First-principles data

Crystal  Symmetry  Theory  Misfit strain for the best symmetry-preserving match to 4H-SiC(0001) [%]  MCIA on 4H-SiC(0001) (mismatch ≤ 2%) [Å²]  Epitaxial strain on 4H-SiC(0001) at the optimal symmetry-conserving simple lattice match [%]  Misfit strain for the best simple match to 4H-SiC(0001) [%]
hexagonal C1 Ge1 N1 Ta2 Ti1  P6₃mc  r²SCAN  0.9  8  0.9  0.9
palmierite-type Ba₃Nb₂O₈  -  r²SCAN  1.5  33  1.5  1.5